DFT results

According to hybrid DFT (HSE06), CuAgHgSnS$_4$ (space group I$\bar{4}$) has a theoretical VBM–CBM gap of 0.8 eV.

At the DFT (r2SCAN) level, Al$_2$Se$_5$ (space group I4/m) (+2% uniaxial strain along [100]) shows a static dielectric constant ε$_0$ of 25.

At the hybrid DFT (HSE06) level, Ca$_2$SnPb$_3$Te$_6$ (space group C2) shows an excess enthalpy over a mechanical mixture of Immm CaPb$_2$Te$_3$ and Immm CaSn$_2$Te$_3$ of 1.039 meV atom⁻¹ and a reciprocal of the direction-averaged inverse hole effective mass of 0.156 m_0.

According to DFT-LDA, LiS$_8$ (space group P$\bar{1}$) (at 4.5 GPa) has a volume per atom of 17 Å^3/atom.

According to DFT (PBEsol), Ta5NbSi2 (space group P-4m2) (remark: doubtful: the cell and its end members may not have kept one structure) has an excess enthalpy over a mechanical mixture of Pm$\bar{3}$n Nb$_3$Si and Pm$\bar{3}$n Ta$_3$Si of 0.158 meV atom⁻¹.

According to MACE-MPA-0 (machine-learned potential), Ti6Ga2O (space group P-3m1) (remark: doubtful: the cell is unstable against strain in DFT) has a compression modulus of 146 GPa.

At the HSE06+D3(BJ) level, Hf2H4SeS3 (space group Cm) shows a volume per atom of 19 Å^3/atom.

According to SOGGA, SnB$_2$TiO$_6$ (space group R$\bar{3}$) (remark: without LO-TO splitting) has an ω$_{max}$(Γ) of 1210 cm^-1.

According to DFT (PBEsol), LiSrCuF$_6$ (space group P312) (remark: doubtful) has a reciprocal of the direction-averaged inverse hole effective mass of 5.020 m_0.

At the PET-OMat-S (machine-learned potential) level, Rh$_2$AgIn (space group P4/mmm) (on the lattice of Rh2ZnIn) shows a frequency of the lowest Γ-point optical mode (negative values denote imaginary frequencies) of 150.5 cm^-1.

At the SevenNet-0 (machine-learned potential) level, CdLaLuSiO$_6$ (space group R3) shows a second-order elastic constant C$_{44}$ of 44.45 GPa, a Poisson's ratio (Hill) of 0.337, a polycrystalline longitudinal sound velocity of 5.440 km/s, a transverse sound velocity v$_t$ of the polycrystalline aggregate of 2.697 km/s and an elastic Debye temperature θ$_D$ of 390.2 K.

At the MACE-MPA-0 (machine-learned potential) level, LiYAg2P2 (space group P-3m1) shows a shear modulus (VRH average) of 36.68 GPa, an E$_{VRH}$ of 96.51 GPa, a second-order elastic constant C$_{11}$ of 155.8 GPa, a second-order elastic constant C$_{12}$ of 73.43 GPa, a second-order elastic constant C$_{13}$ of 47.92 GPa and a second-order elastic constant C$_{33}$ of 140.4 GPa.

According to hybrid DFT (HSE06), MgCd$_2$ZnO$_4$ (space group Pmm2) has a theoretical VBM–CBM gap of 1.9 eV.

At the r2SCAN+D3(BJ) level, Na$_2$HfO$_3$ (space group C2/c) shows a frequency of the lowest Γ-point optical mode (negative values denote imaginary frequencies) of 100.2 cm^-1, a direction-averaged optical dielectric constant of 2.830 and a direction-averaged n(0) of 1.682.

At the DFT (PBEsol) level, Sb$_3$Se$_2$ (space group R$\bar{3}$m) (-1.2% biaxial strain in the (0001) plane) shows a theoretical VBM–CBM gap of 0.0 eV.

At the DFT (PBEsol) level, Pb4CaTe5 (space group I4/mmm) shows a compression modulus of 44 GPa.

According to HSEsol+SOC, TaSi (space group Pnma) (+1% uniaxial strain along [001], other dimensions held) has a N(E) within ~0.2 eV of E$_F$ of 0.403 states/eV per atom, a strain energy per atom of 2.085 meV atom⁻¹ and a uniaxial stress σ (positive in tension) of 4.446 GPa.

In experiments on RuBr3 (Pmmn), the density is 5.34 g/cm³ (single crystal, X-ray density). At the r2SCAN+rVV10 level, RuBr$_3$ (space group C2/m) shows a mass per unit volume of 5.474 g cm⁻³, an average nearest-neighbour interatomic distance of 2.497 angstrom, a lattice constant a of 6.313 angstrom, a cell parameter along the b axis of 10.76 angstrom, a length of lattice vector c of 6.438 angstrom and an angle β between the conventional lattice vectors a and c of 109.0 deg.

According to vdW-DF3-opt1, CaMgO$_2$ (space group P4/nmm) has a volume per atom of 13 Å^3/atom.

At the DFT (r2SCAN) level, VSn3 (space group I4/mmm) shows an average nearest-neighbour interatomic distance of 3.196 angstrom, a lattice constant a of 4.548 angstrom, a length of lattice vector c of 8.980 angstrom and a mean bond length between the Sn site and its 12 nearest neighbours of 3.202 angstrom.

At the DFT (r2SCAN) level, GaSbO$_4$ (space group C2/m) (on the lattice of ScSbO4) shows a static dielectric constant ε$_0$ of 15.

According to MACE-MPA-0 (machine-learned potential), Na$_2$LaO$_6$I (space group R$\bar{3}$) (+2% biaxial strain in the (11-20) plane, other dimensions held) has a strain energy per atom of 6.064 meV atom⁻¹ and a mean in-plane stress (negative in compression) of 3.250 GPa.

According to DFT (r2SCAN), NiPd$_2$Pt$_3$Sb$_6$ (space group R$\bar{3}$) has an enthalpy of formation of -0.4 eV atom⁻¹.

At the PBEsol+DMFT level, L12 Ni$_3$In (-1.2% uniaxial strain along [001]) shows a maximum PM-phase persistent d-shell moment of 0.209 μB, a largest instantaneous d-shell moment m$_{inst}$ of 1.002 μB and a mass enhancement factor of 1.897.